Computed values

We ran r²SCAN with semicore states on an O atom (bonded to 2 Ga and 1 Zn at 1.82 to 1.92 Å) in amorphous Ga-Zn oxide (Ga:Zn = 5:1) (defect-free, quenched sample 4) (remark: such values missed their lab check; a learned potential made the glass) and found that its oxygen-17 quadrupolar coupling C_Q is 4.03 MHz.